a-Al$_{2}$O$_{3}$ (7.2 OH/nm²), F atom (bonded to Si, and to Al of the surface) of intact adsorbed SiMe3F, adsorbate coverage of 0.90 per nm² | r2SCAN+rVV10 (remark: one small patch, and a learned potential made the glass; the surface is metastable, as it has a lower form) | bond length F-Si 1.67 Å | bond length F-Al (to the surface) 1.98 Å | height above the adsorbate-free surface's top heavy atom -0.1 Å
aminated monoclinic HfO2(001), with 3.8 bridging NH2 and 3.8 bridging OH per nm², band of the symmetric N-H stretch of NH2 bonded to two Hf (4 modes per cell), 1.1 nm² supercell | DFT-PBEsol | mean length of the stretching bonds 1.024 Å
net reaction MoBr$_{4}$(gas) + 2 BH$_{3}$(gas) → Mo(solid) + 2 BHBr$_{2}$(gas) + 2 H$_{2}$(gas) | RPBE//rev-vdW-DF2 (remark: this method missed its lab check, putting depositions too far uphill) | electronic reaction energy -1.81 eV | reaction free energy with each gas at 1 bar (200 °C) -2.32 eV | reaction free energy with each gas at 1 bar (300 °C) -2.40 eV | reaction free energy with each gas at 1 bar (400 °C) -2.49 eV
neutral Ag atom interacting with a neutral La atom in vacuum, lowest-lying state found, measured from the free-atom dissociation limit | scalar-relativistic MP2 (remark: not checked against measurements) | interaction energy (1.2 Å apart) 108.6 eV | interaction energy (1.3 Å apart) 69.80 eV | interaction energy (1.4 Å apart) 45.16 eV | interaction energy (2 Å apart) 2.498 eV | interaction energy (2.2 Å apart) -0.187 eV | interaction energy (2.4 Å apart) -1.396 eV